Calculated properties

| Formula | Symmetry | Case | Theory | Remark | Result |
|---|---|---|---|---|---|
| Ge2 Hf3 | P4/mbm | - | HSE | - | density of states within about 0.4 eV of the Fermi energy 0.493 states/eV per atom |
| Ag1 Pt2 | P3 | - | r2SCAN+SOC | - | density of states within about 0.4 eV of the Fermi energy 0.764 states/eV per atom |
| P4 S1 Sc8 Se3 | Fmm2 | - | GGA-PBEsol | - | density of states within about 0.4 eV of the Fermi energy 0.362 states/eV per atom; ΔE_mix vs. Pmmn Sc2PSe and Pmmn Sc2PS 3.361 meV atom⁻¹ |
| Nb1 Ti2 Zn1 | I4/mmm | neutral Ti on the Zn site (TiZn), supercell of 36 atoms | HSE | - | density of states within about 0.4 eV of the Fermi energy 0.758 states/eV per atom |
| Bi1 Sb5 Sc8 | I-4 | Pb dopant on a Sb site (PbSb) (site 1 of 2), sublattice concentration 1/10 | MS2 | - | density of states within about 0.4 eV of the Fermi energy 0.927 states/eV per atom |
| Ti3V3Pt2 | R32 | - | r²SCAN | - | density of states within about 0.4 eV of the Fermi energy 0.802 states/eV per atom; G_Hill 104.2 GPa; VRH-averaged elastic modulus E 266.7 GPa; ΔE_mix vs. Pm-3n Ti3Pt and Pm-3n V3Pt -23.85 meV atom⁻¹; Hill-averaged Poisson ratio 0.280; aggregate compressional wave velocity VP 5.927 km/s |
| Ag1 Al4 Cu1 | P3m1 | neutral Ag on the Al site (AgAl) (site 4 of 4), supercell of 24 atoms | r2SCAN+D3(BJ) | - | density of states within about 0.4 eV of the Fermi energy 0.304 states/eV per atom |
| C1 N2 Nb2 Ta1 | P3m1 | neutral Nb on the Ta site (NbTa) (site 2 of 2), supercell of 48 atoms | HSE | - | density of states within about 0.4 eV of the Fermi energy 0.242 states/eV per atom |
| Al3 As1 Ga1 N3 | P3m1 | - | DFT-LDA | - | density of states within about 0.4 eV of the Fermi energy 0.126 states/eV per atom |
| Ag2 Ba1 Sn2 | Fmmm | - | GGA-PBEsol | - | density of states within about 0.4 eV of the Fermi energy 0.392 states/eV per atom |
| Au3 In2 Sb1 | C2/m | neutral interstitial H atom (H_i), supercell of 36 atoms | r²SCAN | doubtful | density of states within about 0.4 eV of the Fermi energy 0.355 states/eV per atom |
| B2 PdAl | - | Cu dopant on an Al site (CuAl), sublattice concentration 1/16 | r2SCAN+rVV10 | - | density of states within about 0.4 eV of the Fermi energy 0.309 states/eV per atom |
| Ag1 As2 Li1 Ra1 | I-4m2 | neutral vacancy on the Ra sublattice (VRa), supercell of 25 atoms | MS-B86bl | - | density of states within about 0.4 eV of the Fermi energy 0.247 states/eV per atom |
| Al1 Pt3 Si4 Y2 | P-4m2 | neutral vacancy on the Pt sublattice (VPt) (4-fold site), supercell of 30 atoms | GGA-PBEsol | - | density of states within about 0.4 eV of the Fermi energy 0.309 states/eV per atom |
| Au4 Cu3 In1 | C2/m | - | DFT-LDA | - | density of states within about 0.4 eV of the Fermi energy 0.301 states/eV per atom |
| ScCuGa2 | P4/mmm | Nb substituting for Sc, 1 in 8 | HSE | - | density of states within about 0.4 eV of the Fermi energy 0.369 states/eV per atom |
| Rh1 Ru3 | P63/mmc | - | r2SCAN+rVV10 | - | density of states within about 0.4 eV of the Fermi energy 0.872 states/eV per atom |
| YPdAl5 | P4/mmm | - | r²SCAN | - | density of states within about 0.4 eV of the Fermi energy 0.282 states/eV per atom |
| D022 TaAl3 | - | Ti dopant on an Al site (TiAl) (site 1 of 2), Ti doping level: 3.7% | r2SCAN+SOC | - | density of states within about 0.4 eV of the Fermi energy 0.219 states/eV per atom |
| Ti2AlC MAX phase | - | - | PBEsol+U | - | density of states within about 0.4 eV of the Fermi energy 0.371 states/eV per atom |
| Cu1 P1 Y1 | I41md | Ca dopant on an Y site (CaY), sublattice concentration 1/10 | GGA-PBEsol | - | density of states within about 0.4 eV of the Fermi energy 0.410 states/eV per atom |
| L12 VCo3 | - | Pt dopant on a Co site (Pt_Co), sublattice concentration 1/24 | GAM | - | density of states within about 0.4 eV of the Fermi energy 1.177 states/eV per atom |
| CrIrGa2 | Fm-3m | Ge substituting for Ga, 1 in 16 | r²SCAN | - | density of states within about 0.4 eV of the Fermi energy 0.396 states/eV per atom; spin polarisation of the electronic states near the Fermi level 55.84 %; net spin magnetic moment per cell 27.16 Bohr magnetons; maximum local spin moment 3.425 Bohr magnetons |
| Pt2 Sc1 Si2 | P4/nmm | Sn dopant on a Si site (SnSi) (4-fold site), sublattice concentration 1/16 | N12 | - | density of states within about 0.4 eV of the Fermi energy 0.478 states/eV per atom |